Ag2AcGe2 (#139); r2SCAN; germanium 4s occupation number per atom: 1.4; band center ε_4s − E_F of occupied Ge states: -8.79 eV; germanium 4p occupation number per atom: 3.1; band center ε_4p − E_F of occupied Ge states: -2.98 eV
V6KO11 (#4); r²SCAN+U; electric field gradient V_zz at K: -1.38 ×10²¹ V/m²; asymmetry parameter η of the K EFG tensor: 0.04; magnitude of the K quadrupole coupling constant: 2.02 MHz; highest zero-field quadrupole resonance frequency of the K nuclei: 1.01 MHz
double perovskite SmNaCs2Cl6; r²SCAN+rVV10 shifted to the HSE06 gap; direct-transition absorption onset at α = 10 × 10⁴ cm⁻¹: 6.70 eV; direct-transition absorption coefficient α(589 nm): 0.00 per μm; ideal solar cell efficiency for a 0.5 μm thick absorber with direct absorption only: 0.0 %
Pd2SrP2 (#139); r2SCAN; bulk elastic modulus: 112 GPa
Be2HgCs2I6 (#2); r²SCAN+rVV10; Bader volume averaged over Cs sites: 40.3 Å^3; Bader volume averaged over Hg sites: 43.6 Å^3; Bader volume averaged over Be sites: 2.7 Å^3; Bader volume averaged over I sites: 52.4 Å^3
TlRb4F5 (#79); r2SCAN; fluorine 2p occupation number per atom: 5.8; centroid of the occupied F 2p PDOS (E_VBM = 0): -1.89 eV
Bi2Cu (#12); r²SCAN+rVV10; real relative permittivity (n² − k²) at 633 nm: -13; imaginary permittivity ε″ at 633 nm: 32
PdHgLiF6 (#102); r2SCAN; distance to the convex hull: 56 meV/atom; crystal binding energy relative to isolated atoms: 3.13 eV per atom; density: 5.96 g/cm3; ΔH_f (incl. SOC): -1.861 eV per atom
CsCaBr3 (cesium calcium bromide) (#140); r²SCAN+rVV10; ⟨q_Bader⟩(Cs): 0.87 e; ⟨q_Bader⟩(Ca): 1.56 e; ⟨q_Bader⟩(Br): -0.81 e
AgSeO3 (#12); r²SCAN+rVV10; volume: 15.5 A^3/atom
Sn4RhLa2 (#38); r2SCAN; volume: 27.1 A^3/atom
Ru6Ti5Sb (#71); r2SCAN; bulk elastic modulus: 230 GPa